Computed values

We ran GGA-PBEsol on monoclinic Ni5Pd3 [#6] (under biaxial strain of -1.2% in the (001) plane) and found that its unit-cell parameter a is 4.427 angstrom, its unit cell dimension b is 2.583 angstrom, its cell parameter along the c axis is 8.427 angstrom, its crystal density is 10.56 g cm⁻³, its mean nearest-neighbor separation is 2.478 angstrom and its minimum distance from Pd to its nearest neighbors is 2.544 angstrom.
When hexagonal Mo2SSe3 [#187] (under biaxial strain of -1% in the (0001) plane) is calculated with MACE-MPA-0+D3(BJ) (machine-learned potential), the volume per atom is 19 Å³/atom.
We ran WC on tetragonal AlAgPtRu2 [#107] (uniaxial strain ∥ [110]: +4.5%) (remark: doubtful) and found that its strain energy is 14.13 meV atom⁻¹.
We ran SevenNet-0 (machine-learned potential) on cubic SnTi2PbO6 [#225] and found that its polycrystalline shear modulus in the Voigt-Reuss-Hill approximation is 82.49 GPa, its Hill Young's modulus EH is 213.2 GPa, its second-order elastic constant C11 is 282.9 GPa, its second-order elastic constant C12 is 115.6 GPa and its second-order elastic constant C44 is 81.73 GPa.
When monoclinic Al3Ga2P3As2 [#8] (under biaxial strain of -3% in the (100) plane) is calculated with GGA-PBE, the average electron effective mass is 0.35 m₀.
We ran PET-OMat-S (machine-learned potential) on cubic GaMnNi2 [#225] and found that its volume per atom is 12 Å³/atom.
We ran GGA-PBE on hexagonal LiRbSO4 [#173] and found that its calculated smallest valence-to-conduction band gap at the same k-point is 5.388 eV.
We ran MACE-MPA-0 (machine-learned potential) on orthorhombic Ag2MgSiS4 [#39] and found that its volume per atom is 22 Å³/atom.
When rhombohedral TaLi2AsO6 [#146] (under biaxial strain of +2.4% in the (0001) plane) is calculated with GGA-PBE, the lattice strain perpendicular to the (0001) planes is -1.497 %.
When monoclinic Nb2Zr2Si3Ge [#6] is calculated with GGA-PBEsol (remark: doubtful: the average over energy may be far from the value at the Fermi level itself, and can even change the other way), the DOS within ~0.2 eV of EF is 0.484 states/eV per atom.
When InGaAlP3 [P3m1] (+3% biaxial strain in the (0001) plane, other dimensions held) is calculated with HSEsol, the calculated smallest valence-to-conduction band gap at the same k-point is 1.593 eV.
When monoclinic Si2COS [#9] is calculated with PBE0@PBE, the calculated smallest valence-to-conduction band gap at the same k-point is 4.573 eV.